Simulation summary

When *CH3CH2CH3 → *CH3CH2CH2 + *H over Ir(100) is calculated with rev-vdW-DF2 (remark: this method missed its lab check), the activation barrier from the adsorbed reactant is 0.37 eV and the energy of the transition state relative to the gas-phase reactant is -0.08 eV.

We ran PBEsol on a random distribution of W on the Ni sublattice of nickel disilicide (NiSi2) (Fm-3m, cubic) (5.8 defects per 100 lattice sites, i.e. 17% of the Ni sublattice) and found that its density is 5.60 g/cm³ and its volume change from the perfect crystal with as many sites (uncertain by 0.5 points or more) is 3.5 %.

We ran rev-vdW-DF2//r2SCAN+rVV10 on the reaction O-Zr(C5H5)(NMe2)2* + H2 → O-ZrH(C5H5)(NMe2)* + HNMe2 (co-reactant's ligand exchange; following O-H* + ZrCp(NMe2)3 → O-Zr(C5H5)(NMe2)2* + HNMe2; the grafted Zr is bonded to one O of the surface) on (101) surface of α-cristobalite SiO2 with 4.9 Q³ silanols per nm² (periodic cell with a 1.63 nm² cross section) (remark: r2SCAN+rVV10 missed its lab check on barriers; other bonds change too) and found that its reverse barrier (from the adsorbed products) is 0.93 eV.

We ran LAK on r2SCAN geometries on an O atom (bonded to 3 Ga; 2.77 Å from the defect) (the lower in coupling of 2 such) at an O vacancy holding one H (charge +1; as H on metal; the missing O was bonded to 2 Ga and 1 Zn; nearest metals Ga at 2.0 Å, Ga at 2.0 Å, Zn at 2.6 Å, Ga at 3.1 Å and Ga at 3.3 Å) in amorphous Ga-Zn oxide (Ga:Zn = 5:1) (remark: such values missed their lab check; a learned potential made the glass) and found that its quadrupole coupling C_Q of ¹⁷O is 5.13 MHz.

When a Zn atom (bonded to 5 O; 2.48 Å from the defect) at interstitial H (charge -1; as H on metal; nearest metals Ga at 1.6 Å, Zn at 2.5 Å, Zn at 3.0 Å, Zn at 3.1 Å and Zn at 3.2 Å) in gallium zinc oxide (amorphous, 2 Ga per 1 Zn) is calculated with LAK on r2SCAN geometries (remark: such values missed their lab check; a learned potential made the glass; usually not the lowest form at this charge), the quadrupole coupling C_Q of ⁶⁷Zn is 27.9 MHz.

We ran binary-encounter-Bethe (BEB) theory on G0W0 levels//ωB97X-D3(BJ) on gaseous Zn(acac) (name: (acetylacetonato)zinc) (remark: not checked against measurements) and found that its total electron-impact ionization cross section at 50 eV is 16.6 Å², its total electron-impact ionization cross section at 70 eV is 18.0 Å², its total electron-impact ionization cross section at 100 eV is 18.0 Å², its total electron-impact ionization cross section at 200 eV is 15.3 Å², its total electron-impact ionization cross section at 500 eV is 9.62 Å² and its total electron-impact ionization cross section at 1000 eV is 6.05 Å².

When a Si dangling bond with back-bonds to two Si and one Ge near the interface between the HfO2/SiO2 bilayer and Si0.5Ge0.5(001) pseudomorphic to Si (0.5 Å into the Si0.5Ge0.5 from interface 1, the upper (001) face of Si0.5Ge0.5 against SiO2, total charge 0, reaction: Si-H → bare Si + H in a nearby bond) is calculated with r2SCAN + harmonic transition-state theory (remark: one path at one site in one model; only H's modes are counted; no tunnelling; the same calculation in HSE06 missed its lab check), the kinetic isotope effect on the forward rate, hydrogen over deuterium (at 125 °C) is 1.9 and the kinetic isotope effect on the forward rate, hydrogen over deuterium (at 400 °C) is 1.6.

When La_Hf–F_O in monoclinic hafnium oxide (P2_1/c, monoclinic) (energetically preferred configuration in each charge state) is calculated with HSE06 (remark: not checked against measurements), the relaxation volume (charge -2, Fermi level at the valence band top) is 14.2 Å³, the relaxation volume (charge -2, Fermi level at the conduction band bottom) is 14.1 Å³, the slope of the formation energy with tensile biaxial strain in the (001) plane (charge -2, Fermi level at the valence band top) is -228 meV/% and the slope of the formation energy with tensile strain under uniaxial stress along [100] (charge -2, Fermi level at the valence band top) is -97 meV/%.

We ran optB88-vdW on rev-vdW-DF2 geometries on an ordered monolayer of the carboxylic acid C12H22O2 (R-COOH → RCOO* + H*, R = undec-10-enyl, H* on a surface anion) on bare anatase TiO2(101) (remark: not checked against measurements; a small difference, which magnifies errors) and found that its reaction energy per added molecule (on going from 2.58 to 3.45 per nm², negative if favourable) is -2.7 eV and its reaction energy per added molecule (on going from 3.45 to 5.17 per nm², negative if favourable) is -2.3 eV.

We ran r2SCAN+rVV10//rev-vdW-DF2 on SiH3CH3 on CH3-precovered (4.8 nm⁻²) Si-terminated tetragonal WSi2(112) (simulation cell of 1.24 nm² in the surface plane) (remark: the same calculation in rev-vdW-DF2 missed its lab check on clean surfaces) and found that its adsorption energy (negative if bound) is -0.23 eV and its change in adsorption energy from the clean surface (positive if weaker) is 0.08 eV.

We ran TASK on r2SCAN geometries on the F-43m SiGe host with vanadium incorporated at 3.12% of the silicon lattice positions (7.3×10²⁰ cm⁻³) (neutral dopants arranged periodically in an ordered alloy, fixed undoped r2SCAN cell, without spin-orbit interaction) (remark: not checked against measurements) and found that its Fermi level below the valence band edge (undoped host with as many holes in rigid bands) is 0.329 eV and its density of states at the Fermi level (undoped host with as many holes in rigid bands) is 3.6e+21 per eV per cm³.

When rutile TiO2 with 1 Zn for Ti and 1 interstitial Zn in 8 formula units (lowest arrangement found, stress-free, space group P1, the ideal rutile cell's axes a ≤ b) is calculated with PBEsol (remark: the same calculation in PBEsol on the r2SCAN+rVV10 structure missed its lab check; functionals give different forms of the rutile cell), the optical permittivity along a is 5.41, the optical permittivity along b is 5.76 and the optical permittivity along c is 6.61.

We ran LAK on r2SCAN geometries on an In atom (bonded to 5 O; 3.45 Å from the defect) at an O vacancy (charge +2; the missing O was bonded to 1 In and 2 Ga; nearest metals In at 2.4 Å, Ga at 2.4 Å, Zn at 2.7 Å, Zn at 2.8 Å and Zn at 3.0 Å) in a-In–Ga–Zn–O with cation ratio In:Ga:Zn = 1:2:1 (remark: such values missed their lab check, which had only other elements; a learned potential made the glass) and found that its quadrupole coupling C_Q of ¹¹⁵In is -240 MHz.

We ran r2SCAN+rVV10 on one triplet O2 molecule in amorphous HfAl2O5 (at one cell's bottleneck, in a ring of 4 Al, 1 Hf and 5 O atoms, centred 1.74 Å from the nearest atom of the undisturbed glass, closest contact O to O 2.27 Å) (remark: not checked against measurements; a learned potential made the glass; the search can miss sites where the gas takes an electron or reacts; for the intact gas, which may also react with the glass) and found that its barrier to permeation (highest point of the easiest path through the glass, relative to the free gas) is 3.11 eV, its barrier to diffusion (highest point of the easiest path through the glass, relative to the lowest site) is 1.76 eV and its zero-point correction to the barrier to permeation is 0.07 eV.

We ran RPBE on r2SCAN geometries on one impact of a neutral 25 eV Ar atom on (0001) surface of 4H-SiC with every top-layer Si capped by a single H (incidence normal to the surface, impact site 0.1 Å from the uppermost Si atom, passing 0.10 Å from H sitting 1.5 Å above the top and 0.10 Å from Si sitting at the top, target at 0 K) (remark: not checked against measurements; one trajectory, not a mean) and found that its lasting energy change (of the relaxed slab and whatever left it, at rest, over the untouched slab and the free projectile) is 3.72 eV.

When the (CH3)3CN-elimination step of adsorbed Mo((CH3)3CN)2(N(CH3)2)2 on Mo(321) at an Al areal density of 5.4 nm⁻², yielding Mo((CH3)3CN)(N(CH3)2)2* and (CH3)3CN* (simulation cell of 1.67 nm² in the surface plane) is calculated with harmonic transition-state theory on RPBE//rev-vdW-DF2 (remark: may be too fast, as any rise to the separated fragments isn't counted), the log10 of the reaction probability per collision from the gas (300 °C) is -21.3.

When C on S's site in 2H-MoS2 (P63/mmc) (net spin 0 μB at charge 0 and 1 μB at charge -1) is calculated with r2SCAN + one-dimensional multiphonon theory with HSE06 coupling (remark: from an extrapolated curve; other routes probably dominate; such values missed their lab check badly, and real capture can be far faster), the direct multiphonon capture cross-section at 300 K (electron capture at charge 0) is 2e-20 cm².

We ran PBEsol on wurtzite GaN with Zn on 12.5% of the cation sites and Ge on 12.5% of the cation sites (stress-free, one quasi-random Ga36Zn6Ge6N48 cell, uniform polarization reversal through the layered hexagonal structure) (remark: not checked against measurements) and found that its switching barrier is 426.5 meV per formula unit, its energy of the reversed state relative to the start, with the dopants left in place is -0.5 meV per formula unit and its spontaneous polarization (half the charge switched along c) is 133.9 μC/cm².

We ran r2SCAN+rVV10 on a bilayer of GaSe-type Ga2SSe (Se-Ga-Ga-S from the bottom) on PtSe2 in AbC CbbC stacking (anion positions in capital letters, lowest plane first, strained to remove the lattice mismatch) (remark: not checked against measurements) and found that its energy relative to AbC AccA stacking is 72.77 meV per unit cell, its interlayer spacing between the facing atomic planes is 3.891 Å and its electrostatic potential step (vacuum above minus below) is -154.1 mV.

When the gas-phase conversion of HfCl4 to Hf(SiCl3)Cl3 via silylation by Si2Cl6 with release of SiCl4 is calculated with ωB97X-D3(BJ), the Si-Cl distance (new bond in the second product) is 2.02 Å, the Si-Cl Mayer bond order (new bond in the second product) is 1.25 and the Hirshfeld charge on the Si in the second product is 0.34 e.

When HfB2 (P6/mmm) (AlB2-type structure, in tension along [10-10], other stresses relaxed) is calculated with r²SCAN, the transverse strain (along [-12-10], at 1% tensile strain) is 0.0 %, the transverse strain (along [-12-10], at 2.5% tensile strain) is -0.1 %, the transverse strain (along [-12-10], at 5% tensile strain) is -0.3 %, the transverse strain (along [-12-10], at 7.5% tensile strain) is -0.5 %, the transverse strain (along [-12-10], at 10% tensile strain) is -0.8 % and the transverse strain (along [-12-10], at 11.3% tensile strain) is -0.9 %.

When the P21/c monoclinic phase of HfO2 with Sr dopants on 3.12% of cation sites and Nb co-dopants on 6.25% (relaxed lattice parameters and positions (zero stress), one Hf29Nb2SrO64 SQS, no configurational averaging) is calculated with PBEsol, the mean static permittivity (at fixed strain) is 19.5, the lowest principal static permittivity (at fixed strain) is 15.6, the middle principal static permittivity (at fixed strain) is 20.3 and the highest principal static permittivity (at fixed strain) is 22.5.

When the gas-phase dissociative ionization e⁻ + BCl3(thf) → BCl3 + THF⁺ + 2 e⁻ (thf: tetrahydrofuran) is calculated with CCSD(T)//ωB97X-D3(BJ) (remark: not checked against measurements), the thermochemical threshold energy at 0 K is 10.21 eV.

We ran transition-state theory with Eckart tunneling on ωB97M-V//ωB97X-D3(BJ) on the addition reaction CrO2Cl2 + SiH2Cl2 → CrO(SiH2ClO)Cl3 in the gas phase (remark: not checked against measurements; part of the path wasn't followed, so the barrier may be higher; may be far slower at low pressure) and found that its log10 of the reaction probability per collision (100 °C, high-pressure limit) is -23.7, its log10 of the reaction probability per collision (200 °C, high-pressure limit) is -19.8, its log10 of the reaction probability per collision (300 °C, high-pressure limit) is -17.3 and its log10 of the reaction probability per collision (400 °C, high-pressure limit) is -15.6.